Simulation summary

Task: estimate the r²SCAN result for cubic strontium hafnate (under 4.5 GPa).
Answer: Θ$_{D}$ (elastic) 531.6 K
In the lab, SrHfO3 (orthorhombic perovskite, Pnma) at ambient pressure shows a Debye temperature of 490 K (ceramic, from elastic constants, 91% dense, ultrasonic pulse-echo).

Task: estimate the PBE result for Ge$_{3}$C (P6$_{3}$mc).
Answer: Θ$_{D}$ (elastic) 389.1 K

Q: What does PBE give for InAlSb2 (R3m)?
A: The Θ$_{D}$ (elastic) is 227.9 K.

Q: What does r²SCAN give for chalcopyrite ZnSiP2 (I-42d)?
A: The Θ$_{D}$ (elastic) is 519.1 K.
Experimentally, ZnSiP2 (I-42d) has a Debye temperature of 445.2 K (calorimetric, extrapolated to 0 K).